DFT results

Compound; Symmetry; Case; Functional; Remark; Result
pristine Cu(111); -; "F atom (bonded to C; one of 6 alike) of intact adsorbed hexafluoroacetylacetone (enol), adsorbed at an areal density of 1.14/nm²"; PBEsol ΔSCF on r²SCAN+rVV10 geometries; not checked against measurements; core-level F 1s binding-energy shift (relative to F bonded to C in gaseous Hhfac, a mean over 6 such atoms, after adding the adsorbate-free surface's work function) -2.26 eV
pristine Pt(111); -; "F atom (in F5W; bonded to W; F-W 1.86 Å; one of 4 alike) of the adsorbed product of the step WF6 → WF5* + F*, adsorbed at an areal density of 0.94/nm²"; RPBE ΔSCF on r²SCAN+rVV10 geometries; "not checked against measurements; the program warned about the relaxation's electronic state; the product may have lower forms"; core-level F 1s binding-energy shift (relative to F bonded to W in gaseous WF6, after adding the adsorbate-free surface's work function) -3.60 eV
Ru(0001) with a quarter monolayer of atomic oxygen adsorbed at hcp hollows in a (2×2) arrangement; -; "F atom (in C4F5; bonded to C; F-C 1.39 Å; one of 3 alike) of reacted hexafluorobutadiene (split into F (on Ru) and C4F5 (on O and Ru)), adsorbed at an areal density of 0.99/nm²"; PBEsol ΔSCF on r²SCAN+rVV10 geometries; "not checked against measurements; other products may be lower"; core-level F 1s binding-energy shift (relative to F bonded to C in gaseous C4F6, a weighted mean over 6 such atoms, after adding the adsorbate-free surface's work function) -3.45 eV
(OH + H)/GaAs(110) (one Ga-OH bond per top Ga, one As-H bond per top As); -; "F atom (in F5W; bonded to W; F-W 1.85 Å; one of 4 alike) of the adsorbed product of the step O-H* + WF6 → O-WF5* + HF, adsorbed at an areal density of 0.74/nm²"; HSE06 ΔSCF on r²SCAN+rVV10 geometries; "not checked against measurements; the surface is metastable, as it has a lower form; the product may have lower forms; less sure, as electrons probably drifted into a level that the hole pulls down"; core-level F 1s binding-energy shift (relative to F bonded to W in gaseous WF6) -2.95 eV
monoclinic ZrO2; P21/c; Ga on Zr's site next to interstitial F, charge 0, on the O site with 3 Zr at 2.05 to 2.16 Å, atom: F with 2 Zr at 2.15 to 2.19 Å, 7 O at 2.40 to 2.79 Å and 1 Ga at 2.52 Å, part of the defect; HSE06 ΔSCF on r²SCAN geometries; such values missed their lab check, which had only other elements; core-level F 1s binding-energy shift (relative to F on O's site at charge +1) -1.31 eV
pristine Co(0001); -; "F atom (in F5W; bonded to W) of the adsorbed product of the step WF6 → WF5* + F*, adsorbed at an areal density of 1.19/nm²"; PBEsol ΔSCF on r²SCAN+rVV10 geometries; "not checked against measurements; the product may have lower forms"; core-level F 1s binding-energy shift (relative to F bonded to W in gaseous WF6, after adding the adsorbate-free surface's work function) -3.85 eV
clean β-Si3N4(0001) surface; -; "F atom (in C2F3; bonded to C; F-C 1.37 Å; one of 2 alike) of reacted hexafluorobutadiene (split into C2F3 (on N and Si), C2F2 (on N and Si) and F (on Si)), adsorbed at an areal density of 0.67/nm²"; HSE06 ΔSCF on r²SCAN+rVV10 geometries; "not checked against measurements; the surface is metastable, as it has a lower form; other products may be lower; less sure, as electrons probably drifted into a level that the hole pulls down"; core-level F 1s binding-energy shift (relative to F bonded to C in gaseous C4F6, F-C 1.31 Å) -2.66 eV
clean (010) face of orthorhombic NiSi (Pnma, shortest axis b); -; "F atom (bonded to C; one of 6 alike) of intact adsorbed hexafluorobutadiene, adsorbed at an areal density of 0.89/nm²"; RPBE ΔSCF on r²SCAN+rVV10 geometries; "not checked against measurements; the thin slab distorts; the surface is metastable, as it has a lower form; at best metastable, as a reacted form is lower"; core-level F 1s binding-energy shift (relative to F bonded to C in gaseous C4F6, a mean over 6 such atoms, after adding the adsorbate-free surface's work function) -3.58 eV
bare InAs(110); -; "F atom (in F5W; bonded to W; F-W 1.90 Å; one of 4 alike) of the adsorbed product of the step WF6 → WF5* + F*, coverage 0.64 per nm²"; HSE06 ΔSCF on r²SCAN+rVV10 geometries; "not checked against measurements; the product may have lower forms; less sure, as electrons probably drifted into a level that the hole pulls down"; core-level F 1s binding-energy shift (relative to F bonded to W in gaseous WF6) -3.49 eV
amorphous Al2O3 with a surface fluorine density of 7.2 nm⁻²; -; "F atom (bonded to C; one of 2 alike) of intact adsorbed CF2, adsorbed at an areal density of 0.90/nm²"; HSE06 ΔSCF on r²SCAN+rVV10 geometries; "not checked against measurements; one small patch, and a learned potential made the glass; the surface is metastable, as it has a lower form; at best metastable, as a reacted form is lower; less sure, as electrons probably drifted into a level that the hole pulls down"; core-level F 1s binding-energy shift (relative to F bonded to C in gaseous CF2) 1.04 eV
bare AlN(10-10); -; "F atom (bonded to Al of the surface; one of 2 alike) of reacted XeF2 (split into Xe (on Al) and 2 × F (on Al)), coverage 1.08 per nm²"; r²SCAN ΔSCF on r²SCAN+rVV10 geometries; "not checked against measurements; other products may be lower"; "core-level F 1s binding-energy shift (relative to F bonded to Xe in gaseous XeF2) -2.27 eV; initial-state part of the F 1s shift (relative to F bonded to Xe in gaseous XeF2) -1.71 eV; final-state (screening) part of the F 1s shift (relative to F bonded to Xe in gaseous XeF2) -0.56 eV"
amorphous HfO2 with 6.7 OH groups/nm²; -; "F atom (bonded to S; F-S 1.57 Å; one of 2 alike) of intact adsorbed SF4, adsorbed at an areal density of 0.84/nm²"; r²SCAN ΔSCF on r²SCAN+rVV10 geometries; "not checked against measurements; one small patch, and a learned potential made the glass; less sure, as electrons probably drifted into a level that the hole pulls down"; "core-level F 1s binding-energy shift (relative to F bonded to S in gaseous SF4, F-S 1.56 Å) -2.11 eV; final-state (screening) part of the F 1s shift (relative to F bonded to S in gaseous SF4, F-S 1.56 Å) -1.93 eV"
silylated SiO2 (α-cristobalite, (101) face) with 2.4 –OSi(CH₃)₃ and 2.4 residual OH per nm²; -; "F atom (in a molecule with no bond to the surface; bonded to Cl) of intact adsorbed ClF3, adsorbed at an areal density of 0.61/nm²"; PBEsol ΔSCF on r²SCAN+rVV10 geometries; "not checked against measurements; one of several forms of this termination; at best metastable, as a reacted form is lower; less sure, as electrons probably drifted into a level that the hole pulls down; a charge-transfer final state, so the main line may lie higher"; core-level F 1s binding-energy shift (relative to F bonded to Cl in gaseous ClF3, 1.61 Å from its heavy neighbour) -2.62 eV
bare GaN(10-10); -; F atom (bonded to B, and to Ga of the surface) of intact adsorbed BF3, coverage 1.01 per nm²; PBEsol ΔSCF on r²SCAN+rVV10 geometries; "not checked against measurements; partly dissociated, with a bond stretched by over 18%"; core-level F 1s binding-energy shift (relative to F bonded to B in gaseous BF3) -4.02 eV
bare W(110); -; "F atom (bonded to C; one of 3 alike) of intact adsorbed CF3COOH, coverage 0.88 per nm²"; RPBE ΔSCF on r²SCAN+rVV10 geometries; not checked against measurements; core-level F 1s binding-energy shift (relative to F bonded to C in gaseous CF3COOH, after adding the adsorbate-free surface's work function) -1.99 eV
pristine Mo(110); -; "F atom (bonded to Ta, and to Mo of the surface; one of 3 alike) of intact adsorbed TaF5, adsorbed at an areal density of 0.89/nm²"; PBEsol ΔSCF on r²SCAN+rVV10 geometries; "not checked against measurements; partly dissociated, with a bond stretched by over 18%"; core-level F 1s binding-energy shift (relative to F bonded to Ta in gaseous TaF5, a mean over 5 such atoms, after adding the adsorbate-free surface's work function) -3.36 eV
bare TiN (100) substrate; -; "F atom (bonded to C, and to Ti of the surface; one of 2 alike) of intact adsorbed CF2, adsorbed at an areal density of 0.86/nm²"; r²SCAN ΔSCF on r²SCAN+rVV10 geometries; not checked against measurements; "core-level F 1s binding-energy shift (relative to F bonded to C in gaseous CF2, after adding the adsorbate-free surface's work function) -6.34 eV; initial-state part of the F 1s shift (relative to F bonded to C in gaseous CF2, after adding the adsorbate-free surface's work function) -2.69 eV; final-state (screening) part of the F 1s shift (relative to F bonded to C in gaseous CF2, after adding the adsorbate-free surface's work function) -3.65 eV"
cubic yttria; -; Zr_Y–F_O, charge 0, on the Y site with 6 O at 2.25 to 2.33 Å, atom: F with 3 Y at 2.25 to 2.38 Å and 2 O at 2.80 to 2.86 Å, part of the defect; HSE06 ΔSCF on r²SCAN geometries; such values missed their lab check, which had only other elements; core-level F 1s binding-energy shift (relative to F on O's site at charge +1) -1.03 eV
2H-molybdenum disulphide; -; O_S–F_S, 2H polytype, at the measured lattice, charge -1, atom: F with 2 Mo at 2.14 Å and 1 O at 2.55 Å, part of the defect; PBEsol ΔSCF on r²SCAN geometries; such values missed their lab check, which had only other elements; core-level F 1s binding-energy shift (relative to F on S's site at charge -1) 0.38 eV
MgO; Fm-3m; F on O's site next to Li on Mg's site, charge 0, atom: F with 5 Mg at 2.12 to 2.19 Å and 1 Li at 2.34 Å, part of the defect; HSE06 ΔSCF on r²SCAN geometries; such values missed their lab check, which had only other elements; core-level F 1s binding-energy shift (relative to F on O's site at charge +1) -0.68 eV
A-type lanthana; -; Zr_La–F_O, charge 0, on the O site with 6 La at 2.73 Å, atom: F with 5 La at 2.62 to 2.91 Å, 6 O at 2.95 to 3.20 Å and 1 Zr at 3.34 Å, part of the defect; r²SCAN ΔSCF; such values missed their lab check, which had only other elements; "core-level F 1s binding-energy shift (relative to F on O's site at charge +1) -0.43 eV; initial-state part of the F 1s shift (relative to F on O's site at charge +1) -0.36 eV; final-state (screening) part of the F 1s shift (relative to F on O's site at charge +1) -0.07 eV"
ZrSiO4 (zirconium orthosilicate); I41/amd, No. 141; N_O–F_O, charge 0, atom: F with 1 Si at 1.71 Å and 2 Zr at 2.24 to 2.59 Å, part of the defect; HSE06 ΔSCF on r²SCAN geometries; such values missed their lab check, which had only other elements; core-level F 1s binding-energy shift (relative to F on O's site at charge +1) -0.89 eV
pristine Al(111); -; "F atom (in F3S, which has no bond to the surface; bonded to S; F-S 1.58 Å; one of 2 alike) of reacted SF6 (split into F3S (with no bond to the surface) and 3 × F (on Al)), adsorbed at an areal density of 0.91/nm²"; RPBE ΔSCF on r²SCAN+rVV10 geometries; "not checked against measurements; other products may be lower; a charge-transfer final state, so the main line may lie higher"; core-level F 1s binding-energy shift (relative to F bonded to S in gaseous SF6, after adding the adsorbate-free surface's work function) -4.24 eV
pristine Rh(111); -; "F atom (bonded to S; one of 2 alike) of intact adsorbed SF4, adsorbed at an areal density of 1.01/nm²"; r²SCAN ΔSCF on r²SCAN+rVV10 geometries; not checked against measurements; "core-level F 1s binding-energy shift (relative to F bonded to S in gaseous SF4, F-S 1.56 Å, after adding the adsorbate-free surface's work function) -5.17 eV; initial-state part of the F 1s shift (relative to F bonded to S in gaseous SF4, F-S 1.56 Å, after adding the adsorbate-free surface's work function) -1.69 eV; final-state (screening) part of the F 1s shift (relative to F bonded to S in gaseous SF4, F-S 1.56 Å, after adding the adsorbate-free surface's work function) -3.48 eV"